Simulation summary

At the HSE06 ΔSCF on r2SCAN geometries level, an O atom (neighbours Zn at 1.93 Å (which has 4 O), Zn at 1.94 Å (4 O), Zn at 1.96 Å (4 O), Zn at 2.05 Å (5 O); 2.56 Å from the defect) at an O vacancy (charge 0; the missing O was bonded to 1 Ga and 3 Zn; nearest metals Ga at 1.4 Å, Zn at 1.6 Å, Zn at 2.2 Å, Zn at 2.3 Å and Zn at 3.2 Å) in amorphous Ga-Zn oxide (Ga:Zn = 1:2) (remark: not checked against measurements; a learned potential made the glass) shows an O 1s BE shift vs. mean O BE of the defect-free film of -0.37 eV. At the PBE0-D3(BJ)/SMD//B3LYP-D4 level, the wet-etch reaction in which aqueous HF2⁻ breaks the Si-Si bond of silicon modeled as a Si(OH)3-Si(SiH3)3 cluster (microsolvated by 3 extra waters, 1 mol/L etchant, associative route) (remark: this method missed its lab check; the change with temperature is unreliable) shows a log10 of the per-bond transition state theory rate in s⁻¹ at 80 °C in 1 M etchant of 3.8.